At the optB88-vdW//rev-vdW-DF2 level, the reaction MoO2Br2* → MoO2Br* + Br* on Mo(110) precovered with 5.3 H per nm² (1.12 nm² cell) (remark: the same calculation in rev-vdW-DF2 missed its lab check on clean surfaces' barriers; it may split as it lands) shows a forward barrier Ea,fwd, referenced to the adsorbed reactant of 0.40 eV.
At the RPBE//rev-vdW-DF2 level, conversion of the ring species cyclo[C(C)CHCHCHCH]* to cyclo[C(C)CCHCHCH]* with release of H* onto Ru(0001) shows a forward barrier Ea,fwd, referenced to the adsorbed reactant of 0.91 eV.
At the r2SCAN+rVV10//rev-vdW-DF2 level, the reaction cyclo[C(CH3)(O)CHCHCHCH]* → CH3C(O)CHCHCHCH* on Rh(111) (remark: the same calculation in rev-vdW-DF2 missed its lab check; the slab's lower magnetic state isn't used) shows a forward barrier Ea,fwd, referenced to the adsorbed reactant of 0.70 eV.
According to optB88-vdW//rev-vdW-DF2, *CH3C(CH)OH → *CH3C(C)OH + *H over Ir(211) (remark: the same calculation in rev-vdW-DF2 missed its lab check) has a forward barrier Ea,fwd, referenced to the adsorbed reactant of 0.84 eV.
At the rev-vdW-DF2 level, the reaction SiBrCl2* → SiBrCl* + Cl* on Si-terminated C54-TiSi2(111) (remark: this method missed its lab check) shows a forward barrier Ea,fwd, referenced to the adsorbed reactant of 0.20 eV.
According to RPBE//rev-vdW-DF2, the reaction SiH3N(CH3)2* → SiH2N(CH3)2* + H* on Si-terminated TaSi2(10-12) has a forward barrier Ea,fwd, referenced to the adsorbed reactant of 0.13 eV and an energy of the activated complex relative to the reactant in the gas phase of -0.38 eV.
At the RPBE//rev-vdW-DF2 level, the reaction CO* → C* + O* on Si-terminated tetragonal WSi2(112) (remark: the surface itself rearranges) shows a forward barrier Ea,fwd, referenced to the adsorbed reactant of 1.13 eV and an energy of the activated complex relative to the reactant in the gas phase of 0.73 eV.